Calculated properties

Formula & Space group & Theory & Density [g/cm³] & Energy above competing phases [meV/atom] & Cohesive energy [eV/atom] \\
\hline
monoclinic potassium iron chromium oxide KFeCr$_2$O$_8$ & C2/m, monoclinic & r2SCAN & 3.01 & -38 & 4.82 \\